DFT results

Calculations on Sc2ZrNbO in P4/mmm with DFT-r2SCAN yield a ħω_p (intraband, unscreened) of 3.99 eV, an unscreened plasma energy (minimum over polarisation directions) of 3.41 eV, a lowest bulk plasmon energy of 8.99 eV, a −ε_1/ε_2 at 633 nm of 0.19, a solar absorptance of an opaque sample of 40 % and a daylight transmission at 10 nm thickness of 24 %.
With DFT-r2SCAN, we obtain for BaPd2Au10 in No. 69 a ħω_p (intraband, unscreened) of 4.40 eV, an unscreened plasma energy (minimum over polarisation directions) of 3.82 eV, a −ε_1/ε_2 at 633 nm of 0.31, a solar absorptance of an opaque sample of 38 %, a daylight transmission at 10 nm thickness of 32 % and a bandwidth of hyperbolic dispersion of 0.00 eV.